At the r2SCAN+rVV10//rev-vdW-DF2 level, dissociation of adsorbed Al(C2H5)2Br into adsorbed Al(C2H5)Br and C2H5 on the Al-terminated (110) surface of D0₂₃ ZrAl3 (remark: the same calculation in rev-vdW-DF2 missed its lab check; no saddle, as the path falls straight to the products) shows an E_max(proposed path) − E(adsorbed reactant) of 0.04 eV and an apparent barrier along the proposed path, referenced to the gas-phase reactant of -1.78 eV.